DFT results

crystal & symmetry & theory & result \\
\hline
AgTeOF3 & P42/n & r2SCAN shifted to the HSE06 gap & refractive index at long wavelengths 1.81; electronic permittivity 3.28; refractive index at 589 nm 1.84; birefringence at long wavelengths 0.023; birefringence at 589 nm 0.025; Abbe number 34 \\
rhombohedral Sc4Rh2PtAu & R-3m, No. 166 & r2SCAN & interband ε2 (0.5 eV) 48; interband ε2 (0.75 eV) 29; interband ε2 (1 eV) 11; interband ε2 (1.25 eV) 6.1; interband ε2 (1.5 eV) 6.9; interband ε2 (2 eV) 7.1 \\